DFT results

| Formula | Space group | experiment | Theory | Remark | Magnetic moment [μB/atom] |
|---|---|---|---|---|---|
| cubic CoPd | Pm-3m | CoPd (phase not stated): saturation moment per atom = 1.16 μB | DFT-PBE | - | 1.12 |
| Ba2Ni3As2P2 | Ibam | - | DFT-PBE | - | 0.00 |
| tetragonal InCrCN | P4/mmm | - | DFT-PBE | - | 0.61 |
| rhombohedral YFe<sub>3</sub> | R-3m | saturation moment per atom = 1.25 μB | DFT-PBEsol | - | 1.20 |
| tetragonal Pb<sub>2</sub>FeNbO<sub>6</sub> | P4/mmm | - | DFT (r2SCAN) | - | 0.48 |
| triclinic Ca<sub>2</sub>TiVO<sub>6</sub> | P-1 | - | PBE+U | - | 0.00 |
| lacunar spinel Mo<sub>4</sub>AlS<sub>8</sub> | F-43m | - | WC | doubtful: the smearing may have much effect on the result | 0.06 |
| cubic Ta<sub>3</sub>Co<sub>2</sub>NiB | Fd-3m | - | DFT-PBE | - | 0.00 |